Simulation summary

[rev-vdW-DF2] the reaction Mo(PhEt)2* + O* → Mo(PhEt)* + cyclo[C(CH2CH3)(O)CHCHCHCHCH]* on Mo(110) precovered with 4.6 O per nm², 1.75 nm² cell, PhEt: ethylbenzene (remark: this method missed its lab check on clean surfaces' barriers; the clean surface's value is doubtful; only an estimate, as no saddle converged; the clean surface's cell may differ in width; it binds differently on the clean surface): ΔETS relative to the clean surface (gas-phase reference for both) = 0.35 eV